First-principles data

* V6O5F19 (P1): r²SCAN+U+rVV10 average V Bader charge 2.49 e, average O Bader charge -0.78 e, average F Bader charge -0.58 e
* Ga4Pt3Ca2Si (P-4m2): DFT-r2SCAN real part of the dielectric constant at a wavelength of 633 nm -7.0, ε″(633 nm) 17
* Ag3Na2RbSb2 (R-3m): r²SCAN+rVV10 theoretical smallest valence-to-conduction band separation at the same k-point 0.75 eV, theoretical SOC-corrected band gap 0.60 eV
* NiCo4Zr5 (P4/mmm): DFT-r2SCAN plasma frequency ωp 3.86 eV, Fermi-surface rms average of vF 3.62 ×10⁵ m/s, product of resistivity and mean free path 13.3 ×10⁻¹⁶ Ω m², ωp,min 2.19 eV, plasma frequency along the direction where it is highest 4.46 eV, figure of merit ρλ along the optimal transport axis 9.87 ×10⁻¹⁶ Ω m²
* AuCu2Ti (F-43m), 197Au Mössbauer spectrum: DFT-r2SCAN QS(Au) 0.00 mm/s
* PuSc3Na4S8 (R-3m): DFT-r2SCAN Pu magnetic moment 4.64 μB
* CdRbAsO4 (P21/m): r²SCAN shifted to the HSE06 gap n(589 nm) nearly ⊥ ab 1.71, real part of the refractive index for E ∥ b at 589 nm 1.71, principal refractive index at 589 nm (8° from a) 1.76
* Y8As4P3S (R-3m): DFT-r2SCAN yttrium 4d occupation number per atom 1.9, arsenic 4s occupation number per atom 1.5, barycentre of the filled part of the As 4s band referenced to the Fermi energy -10.85 eV, arsenic 4p occupation number per atom 4.0, barycentre of the filled part of the As 4p band referenced to the Fermi energy -2.72 eV, phosphorus 3p occupation number per atom 4.0
* Zn8PdIr2 (Cmmm): DFT-r2SCAN average volume per atom 14.8 A^3/atom
* Al2TlLiBr8 (P-3): DFT-HSE06 theoretical smallest valence-to-conduction band separation at the same k-point 5.60 eV, theoretical SOC-corrected band gap 4.91 eV, theoretical lowest direct energy gap with spin–orbit effects 4.94 eV
* GaZnAgSc (F-43m): DFT-r2SCAN interband ε2 at 0.5 eV 16, interband ε2 at 0.75 eV 19, interband ε2 at 1 eV 20, interband ε2 at 1.25 eV 20, interband ε2 at 1.5 eV 26, interband ε2 at 2 eV 19
* LiGe2N3 (Cmc21): r²SCAN + SOC spin-splitting energy ΔE (VB) 3 meV, conduction-band spin splitting Δc 0.00 meV